{"formula": "C7H8Te", "sg": "P21", "case": "on the lattice of C7H8Se", "xc": "r2SCAN+rVV10", "remark": "doubtful", "CBM effective mass [m0]": 2.27}
{"formula": "As2S2Se", "sg": "R3m", "case": "-1% biaxial strain in the (0001) plane", "xc": "r2SCAN+D3(BJ)", "CBM effective mass [m0]": 0.17}
{"formula": "MgCu2SiSSe3", "sg": "Cm", "case": "-1.6% biaxial strain in the (001) plane", "xc": "DFT-PBEsol", "CBM effective mass [m0]": 0.15}
{"formula": "monoclinic benzene (C6H6)", "case": "+3% biaxial strain in the (001) plane, other dimensions held", "xc": "HSE06+D3", "remark": "doubtful", "CBM effective mass [m0]": 1.51}